DFT results

ωB97M-V//r2SCAN+rVV10 run on amorphous Si₃N₄ film surface with NH₂ and NH site densities of 4.3 and 4.3 nm⁻², respectively, inhibitor layer of pivalic acid (bound by tBuCOOH + NH2* → C5H9O2* + NH3), 1.16 nm² surface unit cell (remark: r2SCAN+rVV10 missed its lab check on layers' densities and losses; one patch of a glass that a learned potential made; the slab has a lower form) finished: mean reaction energy of the molecules added between 0 and 0.9 per nm² = -0.93 eV, mean reaction energy of the molecules added between 0.9 and 1.7 per nm² = -0.83 eV, mean reaction energy of the molecules added between 1.7 and 2.6 per nm² = -0.69 eV, mean reaction energy of the molecules added between 2.6 and 3.4 per nm² = -0.46 eV, mean reaction energy of the molecules added between 3.4 and 4.3 per nm² = 2.11 eV
DD-RSH-CAM + a hydrogenic model with r2SCAN's band mass run on rhombohedral ZnInGaO₄ (R3m, no. 160), substitutional zirconium on the gallium site (remark: less sure for a partly filled d or f shell; the host's gap may be too wide; this method missed its lab check) finished: E(+1/0) - E_VBM = 4.44 eV, donor ionization energy (+1/0) = 0.03 eV
GGA-PBEsol run on orthorhombic NaTl (Cmcm, no. 63), r2SCAN-relaxed structure, c < b < a finished: ballistic-limit conductance per cross-sectional area, current crossing the (111) plane = 0.472 ×10¹⁵ S/m²
optB88-vdW//rev-vdW-DF2 run on CH₂CNC* → CHCNC* + H* on Ru(101̄5) (remark: not checked against measurements) finished: reaction energy E_rxn, non-interacting separate adsorbates = 0.05 eV
transition-state theory on r2SCAN+rVV10 run on amorphous SiO₂ film surface with an areal OH density of 4.1/nm², Mo(CO)6 adsorbed on a full inhibitor layer of 1,2,4-triazole (bound by triazole + OH* → C2H2N3* + H2O; 3.4 per nm²), less one molecule per cell,, lateral cell area 1.45 nm², under 10 Pa of gas (remark: not checked against measurements; one patch of a glass that a learned potential made; the slab has a lower form; with estimated vibrations) finished: lg θeq for molecular adsorption at 250 °C, with no reactions considered = -6.7
r2SCAN+rVV10 run on a free-standing (100) film of 6 cation layers cut from rutile (P42/mnm) TiO2, 2×2 cell, with 1 H2O taken up on each face per 54 Å² cell (remark: not checked against measurements) finished: mean metal–ligand bond distance ⟨d⟩ in metal layer 1 numbered from the surface and averaged over the two faces = 1.898 Å, mean metal–ligand bond distance ⟨d⟩ in metal layer 2 numbered from the surface and averaged over the two faces = 1.940 Å, mean metal–ligand bond distance ⟨d⟩ in metal layer 3 numbered from the surface and averaged over the two faces = 1.949 Å
transition-state theory on rev-vdW-DF2//r2SCAN+rVV10 run on Cu₂O(100) with a bridging OH density of 5.6 nm⁻², as a model of the native oxide on Cu, reaction Mo(C6H6)2 → C12H11Mo* + H* (by C-H scission), lateral cell area 1.43 nm², under 10 Pa of gas (remark: this method missed its lab check on sticking probabilities; a lower path may exist) finished: Arrhenius activation energy at 250 °C, relative to the adsorbed state = 1.40 eV, log k (base 10, k in s⁻¹) for the surface reaction from the adsorbed state at 250 °C = -0.4, log10(k_rev/s⁻¹) at 250 °C = -1.3
a mean-field microkinetic model on optB88-vdW//rev-vdW-DF2 (worse than guessing on published processes) run on NiSi growth by thermal ALD (Ni(C3H5)(C5H5) → SiH₂I₂) on NiSi(111) with mixed Ni/Si termination, doses: 10 Pa for 2 s then 100 Pa for 10 s, with 5 s purges (remark: this model missed its lab check; the model has no sink for the precursor's carbon, so any that stays limits growth; no growth of NiSi, with solid SiC favoured; that may be false, as this functional puts deposition too far uphill; not yet steady) finished: net growth per cycle (GPC) of Ni at 100 °C = 0.00 atoms/nm², net growth per cycle (GPC) of Si at 100 °C = 0.00 atoms/nm²
r2SCAN-D4//PBE0-D3(BJ) run on gas-phase reaction Al(N(CH3)2)(CH3)2 → Al(CH3)2 + N(CH3)2 (remark: not checked against measurements) finished: ΔHr(T = 298 K) = 369.1 kJ/mol
harmonic transition-state theory on optB88-vdW//rev-vdW-DF2 run on loss of one F atom from adsorbed SiF₂I to the surface, forming SiFI* and F*, on Si-terminated NbSi₂(101̄2) (remark: the same calculation in rev-vdW-DF2 missed its lab check on barriers) finished: decadic logarithm of the forward rate coefficient in s⁻¹ at 200 °C = 6.4, decadic logarithm of the forward rate coefficient in s⁻¹ at 300 °C = 7.5, decadic logarithm of the forward rate coefficient in s⁻¹ at 400 °C = 8.2, lg(k_rev/s⁻¹) at 300 °C, site-normalised, unit coverages = 10.8
r²SCAN run on bismuth segregated at the Cu(111)∥Ru(0001) coincidence interface, most favourable solute site, one atom per 0.72 nm² of interface, 13:12 surface-cell matching, twisted by 16.1°, Ru lattice strained -2.7% and -2.7% (remark: an idealized interface, with no sites tried inside the Ru) finished: shortest Bi-Ru distance from the solute = 2.57 Å, shortest Bi-Cu distance from the solute = 2.60 Å, Bader charge of the Bi solute = 0.26 e, Voronoi cell volume of the Bi solute = 14.3 Å^3
HSE06+rVV10 on r2SCAN+rVV10 geometries run on one Ti atom on free-standing monolayer 1H-WSe2 with one Se vacancy in the upper face (remark: not checked against measurements; from below, a trap on the path costs more to leave) finished: through-layer migration barrier for an atom landing on the upper face, relative to its landing site = 3.78 eV, activation energy for passing through the sheet from below, starting from the landing site = 0.89 eV
PBE0-D3(BJ) run on gaseous [Ti(NHMe)4]2 finished: smallest Ti-N interatomic distance, central atom to ligand = 1.914 Å, maximum Ti-N distance between the central atom and its ligands = 2.463 Å, q_IAO of the central Ti = 1.35 e, net Bader charge on the Ti center = 2.17 e, interatomic distance between the two central atoms = 2.947 Å
rev-vdW-DF2 run on MoO(OH)I₂* → MoOI₂* + OH* on Mo(110) (remark: this method missed its lab check; further bonds break past the saddle) finished: forward barrier Ea,fwd, referenced to the adsorbed reactant = 0.44 eV
r2SCAN+rVV10 run on amorphous WO₃ slab with a surface OH density of 4.1 per nm², modeling the native oxide on tungsten, reaction Hf(NMe2)4 → Hf(NMe2)3* + NMe2* (Hf(NMe2)4 = tetrakis(dimethylamido)hafnium), 1.46 nm² surface unit cell (remark: not checked against measurements; one patch of a glass that a learned potential made) finished: ΔE_rxn (separated reactants → adsorbed products) = -2.10 eV
rev-vdW-DF2//r2SCAN+rVV10 run on Si0.5Ge0.5(100)-(2×1), with one H on each dimer atom, reaction Si-H* + SiMe3(NMe2) → Si-NMe2* + SiHMe3 (SiMe3(NMe2) = (dimethylamino)trimethylsilane), 1.22 nm² cell (remark: not checked against measurements; one random arrangement of the alloy) finished: ΔE_rxn (separated reactants → adsorbed products) = -0.38 eV, reaction energy between isolated reactants and isolated products = -0.12 eV, by-product desorption energy = 0.26 eV